DFT results

Formula; System; Functional; Remark; Result
a-InGaZnO (In:Ga:Zn = 10:1:1); "In atom (bonded to 5 O; 3.37 Å from the defect) at an O vacancy (charge +2; the missing O was bonded to 4 In; nearest metals In at 2.3 Å, In at 2.4 Å, In at 2.4 Å, In at 2.8 Å and In at 3.4 Å)"; LAK on r²SCAN geometries; "such values missed their lab check, which had only other elements; a learned potential made the glass; the sign means little, as η is near 1"; ¹¹⁵In quadrupolar coupling constant C_Q 150 MHz
In-Ga-O in the amorphous phase (In:Ga at. ratio 3:1); "In atom (bonded to 5 O; 3.79 Å from the defect) at interstitial H (charge +1; as a hydroxyl; nearest metals Ga at 2.4 Å, In at 2.5 Å, Ga at 2.5 Å, In at 2.6 Å and In at 3.3 Å)"; HSE06 on r²SCAN geometries; "such values missed their lab check, which had only other elements; a learned potential made the glass"; ¹¹⁵In quadrupolar coupling constant C_Q -161 MHz
amorphous InGaZnO4 of low density (5.24 g/cm³); "In atom (with a share of the trapped electrons; neighbours O at 2.13, 2.19, 2.21 and 2.29 Å; nearest metal In at 2.81 Å; 1.84 Å from the defect) at an O vacancy (charge 0; the missing O was bonded to 2 In and 1 Ga; nearest metals In at 1.7 Å, In at 1.8 Å, Ga at 2.2 Å, Ga at 2.9 Å and In at 3.4 Å)"; LAK on r²SCAN geometries; "such values missed their lab check, which had only other elements; a learned potential made the glass; the sign means little, as η is near 1"; "¹¹⁵In quadrupolar coupling constant C_Q -302 MHz; η_Q 0.98"
a-InGaZnO (In:Ga:Zn = 2:1:1); "In atom (bonded to 6 O; 2.57 Å from the defect) at interstitial H (charge +1; as a hydroxyl; nearest metals Zn at 2.5 Å, Ga at 2.5 Å, In at 2.6 Å, Ga at 2.7 Å and In at 2.8 Å)"; HSE06 on r²SCAN geometries; "such values missed their lab check, which had only other elements; a learned potential made the glass"; ¹¹⁵In quadrupolar coupling constant C_Q -59 MHz